| Compound | Symmetry | System | Theory | Remark | Result |
|---|---|---|---|---|---|
| cubic ordered Si0.375Ge0.625 | No. 215 | - | GFN1-xTB (tight binding) | - | Γ-point frequency of the computational cell's topmost phonon branch 326.9 cm⁻¹; mixing energy relative to Ge and Si in the Fd-3m structure -48.16 meV atom⁻¹ |
| monoclinic ordered MgCd0.5Zn0.5TeO | No. 6 | - | SevenNet-0 (machine-learned potential) | doubtful: it relaxed to a cell whose proportions differ from the given one's by over 8% | Γ-point frequency of the computational cell's topmost phonon branch 531.4 cm⁻¹ |
| rhombohedral ordered Mg0.5Hg0.5S | No. 160 | - | DFT (PBEsol) | - | Γ-point frequency of the computational cell's topmost phonon branch 333.7 cm⁻¹ |
| orthorhombic TiV2NbO8 | No. 47 | - | SevenNet-l3i5 (machine-learned potential) | - | Γ-point frequency of the computational cell's topmost phonon branch 711.1 cm⁻¹ |
| rock-salt PbSe | No. 225 | - | PET-OMAD-S (machine-learned potential) | - | Γ-point frequency of the computational cell's topmost phonon branch 74.36 cm⁻¹ |
| monoclinic TiSnSi2O8 | No. 6 | - | rigid-ion Morse (force field) | - | Γ-point frequency of the computational cell's topmost phonon branch 947.4 cm⁻¹; ΔH_mix relative to SnSiO4 (Pmn21) and TiSiO4 (Pmn21) 4.401 meV atom⁻¹ |
| Cd4SeS3 | P-43m | - | PET-OMAD-S (machine-learned potential) | - | Γ-point frequency of the computational cell's topmost phonon branch 271.9 cm⁻¹; ΔH_mix relative to CdSe (F-43m) and CdS (F-43m) 4.025 meV atom⁻¹ |
| hexagonal AgAu | No. 194 | - | EAM (force field) | - | Γ-point frequency of the computational cell's topmost phonon branch 152.7 cm⁻¹; mixing energy relative to Au and Ag in the P63/mmc structure -10.47 meV atom⁻¹ |
| orthorhombic LaLuAl2O6 | No. 44 | - | DFT (PBEsol) | - | Γ-point frequency of the computational cell's topmost phonon branch 746.4 cm⁻¹ |
| cubic antiperovskite Ca3NSb | - | - | optB88-vdW | - | Γ-point frequency of the computational cell's topmost phonon branch 444.5 cm⁻¹ |
| trigonal Al2InGa3As6 | No. 157 | - | PET-OMAD-S+D3(BJ) (machine-learned potential) | - | Γ-point frequency of the computational cell's topmost phonon branch 371.4 cm⁻¹; ΔH_mix relative to InGaAs2 (P3m1) and AlGaAs2 (P3m1) -5.423 meV atom⁻¹ |
| Ba3Sr2Ta2Nb2O15 | P3m1 | - | SevenNet-l3i5+D3(BJ) (machine-learned potential) | - | Γ-point frequency of the computational cell's topmost phonon branch 839.0 cm⁻¹ |
| cubic ordered Cd0.75Hg0.25Te | No. 215 | - | DFT (PBEsol) | - | Γ-point frequency of the computational cell's topmost phonon branch 159.3 cm⁻¹; ΔH_mix relative to HgTe (F-43m) and CdTe (F-43m) 3.735 meV atom⁻¹ |
| cubic ordered CdTe0.75Se0.25 | No. 215 | - | PET-OMat-S+D3(BJ) (machine-learned potential) | - | Γ-point frequency of the computational cell's topmost phonon branch 166.7 cm⁻¹; ΔH_mix relative to CdTe (F-43m) and CdSe (F-43m) 7.918 meV atom⁻¹ |
| PbBr2 | - | two-dimensional (2D) nanosheet | DFT-LDA | - | Γ-point frequency of the computational cell's topmost phonon branch 148.1 cm⁻¹ |
| monoclinic ordered CsHgSbSe1.5S1.5 | No. 8 | - | PET-OMat-S (machine-learned potential) | - | Γ-point frequency of the computational cell's topmost phonon branch 274.3 cm⁻¹ |
| rock-salt SrS | No. 225 | - | DFT (PBEsol) | - | Γ-point frequency of the computational cell's topmost phonon branch 217.3 cm⁻¹ |
| ScBi2AlO6 | R3 | - | MACE-MPA-0 (machine-learned potential) | - | Γ-point frequency of the computational cell's topmost phonon branch 578.0 cm⁻¹ |
| CdMgMo2O8 | P2 | - | PET-MAD-S 1.6 (machine-learned potential) | - | Γ-point frequency of the computational cell's topmost phonon branch 862.8 cm⁻¹ |
| rock-salt LiH | - | - | DFT (PBE) | - | Γ-point frequency of the computational cell's topmost phonon branch 1036 cm⁻¹ |
| AlIn3Sb2As2 | Cmm2 | - | DFT (PBEsol) | - | Γ-point frequency of the computational cell's topmost phonon branch 305.8 cm⁻¹; ΔH_mix relative to AlIn3As4 (P-43m) and AlIn3Sb4 (P-43m) 23.44 meV atom⁻¹ |
| gamma-Si3N4 | No. 227 | - | DFT (PBE) | - | Γ-point frequency of the computational cell's topmost phonon branch 935.8 cm⁻¹ |
| CuAu-ordered GaAlAs2 | P-4m2 | - | DFT (PBEsol) | - | Γ-point frequency of the computational cell's topmost phonon branch 367.8 cm⁻¹ |
| stishovite (SiO2) | No. 136 | - | MACE-MPA-0 (machine-learned potential) | - | Γ-point frequency of the computational cell's topmost phonon branch 923.6 cm⁻¹ |